HgZnSe<sub>2</sub> in Cm, no. 8 by r2SCAN → mass density 6.780 g/cm3, mean nearest-neighbour distance 2.512 Å, lattice parameter a 15.46 Å, b 4.160 Å, lattice parameter c 7.268 Å, lattice parameter β (conventional cell) 117.4 degrees
rutile vanadium dioxide by PBEsol → DOS within ~0.2 eV of E<sub>F</sub> 0.503 states/eV per atom, spin polarization ratio near the Fermi energy 83.15 %, maximum atom-resolved spin moment 0.801 μB
GeSi<sub>3</sub> in P-4m2, no. 115 by HSE06 → computed largest E<sub>g</sub> near the Fermi energy 1.071 eV, computed energy separation between the highest filled and lowest empty states 1.071 eV
GaPdMg<sub>3</sub> in Pmmn, no. 59 by r2SCAN → DOS within ~0.4 eV of E<sub>F</sub> 0.340 states/eV per atom
La6RhSn2 in P-62m by PBEsol → DOS within ~0.2 eV of E<sub>F</sub> 1.262 states/eV per atom, shear modulus (VRH average) 18.60 GPa, VRH Young's modulus 49.89 GPa, elastic constant C<sub>11</sub> 78.32 GPa, elastic constant C<sub>12</sub> 41.96 GPa, elastic constant C<sub>13</sub> 41.62 GPa
(001)-oriented CrLaS<sub>3</sub> surface in Pnma, no. 62, 6.5 Å slab by PBEsol+SOC → IP 4.64 eV
Al<sub>5</sub>As<sub>2</sub>Sb<sub>3</sub> in R3m, no. 160, neutral vacancy on the Al sublattice (site 5 of 5), 40 atoms per supercell, pure elements as reference by SevenNet-0 (machine-learned potential) → formation energy 1.34 eV
Ru<sub>6</sub>ZrSc<sub>5</sub> in Immm, no. 71 by HSE06 → DOS within ~0.4 eV of E<sub>F</sub> 0.486 states/eV per atom
Ni<sub>3</sub>W in P6<sub>3</sub>/mmc, no. 194 by vdW-DF-cx → DOS within ~0.2 eV of E<sub>F</sub> 0.950 states/eV per atom
MoZrSe<sub>4</sub> in Cm, no. 8, atomically thin sheet, number of layers: 1 by r²SCAN+D3(BJ) → IP 6.01 eV
scheelite-type calcium molybdate, P replacing O, site fraction 1/16 by LDA → net magnetic moment of the simulation cell (spin only) 1 μB, maximum atom-resolved spin moment 0.680 μB
(100)-oriented BiZnBaSb surface in I4/mmm, no. 139, 9.1 Å slab by HISS → E<sub>vac</sub> − E<sub>F</sub> 3.72 eV